Calculated properties

| formula | space group | case | method | result |
|---|---|---|---|---|
| rhombohedral sodium yttrium sulfide (NaYS2) | R-3m | compare: mixture | PBEsol against the same mixture | energy in PBEsol above the mixture of its competing phases -117 meV per atom |
| Be2AlF7 | R-3 | - | r²SCAN | density 2.36 g/cm³; energy above competing phases 7 meV/atom; cohesive energy 5.38 eV/atom |
| hexagonal strontium chloride hydroxide (Sr(OH)Cl) | P63mc | - | r²SCAN+rVV10 | volume 18.0 Å³/atom |
| monoclinic europium orthoniobate (EuNbO4) | P2/c | ion: He, by: interstitial | the learned potential PET-OMat (on structures that it relaxed and DFT didn't) | migration barrier for interstitial He, by a learned potential 1.38 eV; migration barrier for interstitial He in all three directions, by a learned potential 2.04 eV |
| HoAu3 | Pmmn | - | r²SCAN | density 16.05 g/cm³; energy above competing phases 33 meV/atom; states at Fermi level 0.36 per eV per atom |
| cubic Gd6InSn | Fm-3m | - | r²SCAN | density 8.41 g/cm³; energy above competing phases -6 meV/atom; cohesive energy 4.19 eV/atom; states at Fermi level 0.59 per eV per atom |
| orthorhombic CaF5NaV | Pmc21 | - | r²SCAN+U | volume 11.9 Å³/atom |
| tetragonal CeFe2P2 | I4/mmm | - | r²SCAN+rVV10 | density 7.13 g/cm³; energy above competing phases 13 meV/atom; cohesive energy 5.15 eV/atom; states at Fermi level 0.39 per eV per atom |
| orthorhombic CsCuRbSb | Ama2 | - | HSE | calculated least direct gap 1.89 eV |
| monoclinic Au3BrI2 | C2/m | - | optB86b-vdW | calculated least direct gap 1.70 eV |
| cubic INa6OSb | F-43m | - | HSE | calculated least direct gap 0.88 eV |
| BiTeI | P3m1 | - | r²SCAN+D4 | volume 39.0 Å³/atom |
| tetragonal Ga9Gd2Ir2Ru3 | I4/mmm | - | r²SCAN | calculated band gap 0.00 eV |
| trigonal GaTeZr | P-3m1 | - | r²SCAN+rVV10 | volume 24.2 Å³/atom |
| TlNbO4 | C2/c | - | r²SCAN+rVV10 | formation energy -2.05 eV/atom |
| CsBiO2 | P21/c | - | r²SCAN+rVV10 | static dielectric constant 19.5 |
| rhombohedral Ac2CaHfO6 | R3 | - | HSE | formation energy -3.46 eV/atom |
| triclinic Cl9I3Nb4Te4 | P1 | - | r²SCAN+D4 | magnetic moment 0.00 μB/atom |
| hexagonal dirubidium selenide (Rb2Se) | P-62m | gap: HSE06, wavelength: 589, thickness: 500 | r²SCAN+rVV10 with independent particles and HSE06's gap, where absorption reaches 1 per μm | photon energy at which absorption reaches 1 per μm 2.70 eV |
| orthorhombic O3SmV | - | - | GGA-PBE | formation energy -2.87 eV/atom |
| cubic BaO3Os | Pm-3m | - | r²SCAN | volume 13.1 Å³/atom |
| monoclinic F3FeRb | C2/c | - | r²SCAN+U | formation energy -2.69 eV/atom |
| BaAlSi5O2N7 | P1 | - | r²SCAN | magnetic moment 0.00 μB/atom |
| orthorhombic Cl6CrMn2 | Pnnm | - | r²SCAN | formation energy -1.52 eV/atom |